When TlCl3 (Fdd2) is calculated with r2SCAN, the magnetic moment per atom is 0.00 μB per atom.
When ZrTi₂O₃ (P6̄2m) is calculated with PBE, the calculated density is 5.82 g/cm3, the decomposition energy ΔE_d (compound minus competing phases) is 65 meV atom⁻¹, the cohesive energy per atom is 6.90 eV/atom and the Fermi-level density of states is 0.12 per eV per atom.
We ran r²SCAN+rVV10 on SrPbBr₄ (P1̄) and found that its calculated E_g is 3.97 eV.
We ran PBEsol on HfIrSn (F4̄3m) and found that its cell volume per atom is 20.8 Å^3/atom.
We ran HSE06 on LiSi₂BO₆ (C2) and found that its calculated E_g is 7.29 eV.
When RbSb (P2₁2₁2₁) is calculated with r²SCAN+rVV10, the shear modulus G is 6 GPa and the Young's modulus of elasticity is 15.9 GPa.
We ran r2SCAN on CeFeSi-type GdTiGe and found that its absolute spin polarisation at the Fermi level is 22 %.
We ran r²SCAN+rVV10, harmonic on lithium tetrafluoroborate (I4₁/a) and found that its lowest optical phonon frequency ω_opt(Γ) in r2SCAN (< 0 if imaginary) is 81 1/cm, its r2SCAN wavenumber of the highest optical mode at Γ excluding the non-analytical term is 1133 1/cm, its DFT (r2SCAN) frequency of the lowest-lying period-doubling lattice mode (imaginary taken as negative) is 38 1/cm, its largest imaginary phonon frequency (r2SCAN, given as negative, 0 if none) is 0 1/cm, its highest frequency in the r²SCAN phonon dispersion is 1180 1/cm and its centre of gravity of the r²SCAN vibrational density of states is 455 1/cm.
When RuReO₆ (R3̄) is calculated with a learned potential, which relaxed it where DFT didn't, the relaxed volume (MLIP only) is 11.71 Å^3/atom, the formation energy (MLIP relaxation, no DFT) is -1.106 eV/atom and the MLIP E_hull (MLIP-relaxed structure) is 143 meV atom⁻¹.
In the lab, BiOI (phase not stated) shows a density of 7.922 g/cm³ (tetragonal crystals). When bismuth oxyiodide (I4/mmm) is calculated with r²SCAN+rVV10, the calculated density is 7.17 g/cm3, the decomposition energy ΔE_d (compound minus competing phases) is 22 meV atom⁻¹ and the cohesive energy per atom is 3.36 eV/atom.
When Ba₂SbBSe₅ (C2) (gap: HSE06, wavelength: 589, thickness: 500) is calculated with r²SCAN+rVV10 with independent particles and HSE06's gap, the ion-clamped dielectric constant within the independent-particle approximation (IPA) is 5.84.
We ran r²SCAN+U on Li₂Ni₃RuO₈ (C2/m) (remark: the magnetic order is undecided) and found that its magnetic moment per atom is 0.14 μB per atom.
When YbBrCl (Pnma) is calculated with r²SCAN+rVV10, the magnetic moment per atom is 0.00 μB per atom.
When LaPtGe (I4₁md) is calculated with r2SCAN, the smallest principal plasma frequency is 2.65 eV, the largest principal plasma frequency is 3.22 eV, the v_F (rms) is 3.76 10⁵ m/s, the bulk resistivity times mean free path, ρ_0λ is 22.2 10⁻¹⁶ Ω m², the ρλ figure of merit along the optimum axis is 19.9 10⁻¹⁶ Ω m² and the ρλ along the worst axis is 28.9 10⁻¹⁶ Ω m².
We ran r2SCAN on Fe6ZnInH2 (P-6m2) and found that its calculated density is 7.95 g/cm3, its decomposition energy ΔE_d (compound minus competing phases) is 83 meV atom⁻¹, its cohesive energy per atom is 3.58 eV/atom and its Fermi-level density of states is 0.40 per eV per atom.
When Mn6RhIrN (Pmmm) is calculated with r2SCAN, the calculated density is 9.17 g/cm3, the cohesive energy per atom is 4.49 eV/atom and the Fermi-level density of states is 0.52 per eV per atom.
When BeSiN2 (Pmc21) is calculated with PBE, the formation energy per atom is -1.19 eV/atom.
We ran HSE06 on K₂Nb₃Tc₃Te₆ (P6̄) and found that its calculated minimum direct band gap is 1.05 eV.
We ran r²SCAN+D4 on Ag₂S₃ (Cmcm) and found that its calculated density is 5.05 g/cm3 and its decomposition energy ΔE_d (compound minus competing phases) is 70 meV atom⁻¹.
When CaPbLu2O5 (Cmcm) is calculated with r2SCAN, the magnetic moment per atom is 0.00 μB per atom.
As measured, NaClO4 (Cmcm) has a density of 2.5 g/cm³ (orthorhombic, single crystal). When anhydrite-type sodium perchlorate is calculated with PBE0, the calculated minimum direct band gap is 8.90 eV, the calculated density is 2.44 g/cm3 and the decomposition energy ΔE_d (compound minus competing phases) is 100 meV atom⁻¹.
When ScNiAl (P-62m) is calculated with r2SCAN, the calculated E_g is 0.00 eV.
We ran r2SCAN on potassium tetraperoxovanadate (I4̄2m) and found that its calculated density is 2.88 g/cm3, its decomposition energy ΔE_d (compound minus competing phases) is 159 meV atom⁻¹ and its cohesive energy per atom is 3.93 eV/atom.
When Cs₃LiPb₄ (P4̄m2) is calculated with PBE, the formation energy per atom is -0.23 eV/atom.